Calculated properties

compound & symmetry & system & measured & method & computed VBM–CBM gap [eV] \\
\hline
KAu & Cmcm & - & - & HSE06 hybrid DFT & 0.20 \\
ZrTaSnSe6 & P3m1 & - & - & HSE03 & 0.00 \\
Rb3TeH & Pm-3m & - & - & HSE06 hybrid DFT & 3.45 \\
FrYS2 & P63/mmc & - & - & HSEsol & 2.96 \\
GaAl3P2As2 & R3m & - & - & HSE06 hybrid DFT & 2.06 \\
Hf$_4$RhZn & P4/mmm & - & - & HSE06 hybrid DFT & 0.00 \\
Ga$_2$Al$_4$P$_3$As$_3$ & P3m1 & - & - & HISS & 2.22 \\
H$_3$SBr & R3m & -1.5% [1-100] uniaxial strain & - & PBEsol+D4 & 4.35 \\
MgB2GeN4 & I-42m & - & - & GLLB-SC & 5.50 \\
ordered HfS₀.₅Se₀.₅Te & Imm2 & - & - & HSE06 hybrid DFT & 0.00 \\
SrPt$_2$As$_2$ & I4/mmm & - & SrPt2As2 (CaBe2Ge2 type, P4/nmm): band gap = 0 eV (a metal, no gap) & SCAN+rVV10 & 0.00 \\
Ti$_5$Sn & Cmmm & - & - & HISS & 0.00 \\